Within r²SCAN, B substituting for Si in chalcopyrite ZnSiP2 (I-42d) (1 in 8) is found to have a cell parameter a of 5.325 Å, a c of 10.39 Å, an average of the 4 shortest interatomic distances from the doping site of 2.031 Å and a per-atom volume change ΔV/V<sub>0</sub> of -2.655 %.

monoclinic HLiSe (Cc, no. 9) was studied in GGA-PBEsol, where its cell parameter a equals 5.770 Å, its lattice parameter b equals 5.742 Å and its c equals 6.363 Å.

Experiment gives B2Zr (P6/mmm) a = 3.2, c = 3.5 Å (hexagonal). AlB2-type B<sub>2</sub>Zr was studied in r²SCAN, where its cell parameter a equals 3.168 Å and its c equals 3.551 Å.

As measured, S2Zr (phase not stated) has a density of 3.87 g/cm³ (hexagonal). Within HSE06+D3, rhombohedral S<sub>2</sub>Zr (R-3m, no. 166) is found to have a cell parameter a of 3.663 Å, a c of 18.40 Å, a mass per unit volume of 3.619 g/cm³, an average nearest-neighbor distance of 2.556 Å and an average spacing between neighboring layers of 6.132 Å.